Calculated properties

Within r²SCAN, LaYO2 (space group R-3m, rhombohedral) is found to have an atomic volume of 20.9 Å³/atom.
the Mn3Ga4 (0001) surface (space group R-3m, rhombohedral) (6.5 Å film) was studied in r²SCAN (remark: doubtful: the cells may be in different spin or electronic states, so their differences needn't come from the stated change), where its magnetic moment per atom equals 1.53 μ_B/atom.
A (001)-oriented film of Hf2PtAu (about 13 Å thick (on the ordered crystal's own axes), with Zr for the outermost Hf) was studied in GGA-PBEsol, where its ⟨d_NN⟩ equals 2.717 Å, its geometric thickness (center to center of the outermost atoms) equals 11.33 Å and its separation between a replacement atom and the closest atom in the rest of the thin film equals 2.651 Å.
Within GGA-PBEsol, the (110) surface of CrPt5 (space group P4/mmm) (5.7 Å film) (remark: doubtful) is found to have an electron work function of 5.49 eV.
A neutral Ta-on-Nb antisite in TaNbGe4 (space group C2/m) (48-atom cell, from the pure elements) was studied in HSE (remark: doubtful: it includes the strain energy of another functional's geometry), where its formation energy E_f equals 0.29 eV.
Within r²SCAN, the Mg2Ir3Sb (10-10) surface (space group P-3m1, trigonal) (15.3 Å film) is found to have an electron work function of 4.15 eV.
Within HSEsol, RuCo3 (space group P-3m1) is found to have an electronic density of states near the Fermi level (within about 0.2 eV) of 0.428 states/eV per atom, a spin polarization P close to the Fermi level of -15.48 % and a maximum atom-resolved spin moment of 2.153 μB.
Within GGA-PBEsol, Li4NpO5 (space group I4/m) is found to have an elastic stiffness coefficient c44 of 64.17 GPa, a maximum atom-resolved spin moment of 0.907 μB, a ν (Hill average) of 0.233, a longitudinal wave speed c_L in a polycrystal of 5.293 km/s, a transverse sound velocity v_t of the polycrystalline aggregate of 3.123 km/s and a Θ_D (elastic) of 482.9 K.